First-principles data

## KRbMg3GeP4 (P2)
PET-MAD-S 1.6 (machine-learned potential) results
bulk modulus: 26 GPa

## RuPt3 (P4/mmm)
GGA-PBEsol results
bulk modulus: 302 GPa

## HfV2Si6 (hafnium vanadium silicide) (No. 21)
PET-OMat-S (machine-learned potential) results
bulk modulus: 160 GPa

## Sr2Mg2HfScAu4 (No. 21)
HSE results
bulk modulus: 60 GPa

## Nb11Ru (Immm)
GGA-PBEsol results
bulk modulus: 195 GPa

## intermetallic NbVW (No. 164)
HISS results
remark: doubtful: it relaxed to a cell whose proportions differ from the given one's by over 8%
bulk modulus: 230 GPa

## BeAg2SnSe4 (beryllium silver tin selenide) (No. 82)
MACE-MPA-0 (machine-learned potential) results
bulk modulus: 48 GPa

## Be4SeO7 (No. 216)
GGA-PBEsol results
bulk modulus: 190 GPa

## Ni5As (Cmmm)
r²SCAN results
remark: doubtful
bulk modulus: 194 GPa

## Sn6STe5 (No. 164)
DFT-LDA results
bulk modulus: 51 GPa

## intermetallic Ta2V3Co (No. 166)
PET-OMat-S (machine-learned potential) results
bulk modulus: 198 GPa

## ordered Hf0.25Ti0.75NBr (No. 6)
HSE06+D3(BJ) results
bulk modulus: 66 GPa

## BaAg2Si2 (I4/mmm)
r²SCAN results
bulk modulus: 70 GPa

## intermetallic V2Ni (No. 164)
HSE results
bulk modulus: 213 GPa

## KAl2NbO6 (potassium aluminum niobium oxide) (No. 146)
GGA-PBEsol results
bulk modulus: 153 GPa

## intermetallic Sc3CuGa5 (No. 189)
GGA-PBEsol results
bulk modulus: 97 GPa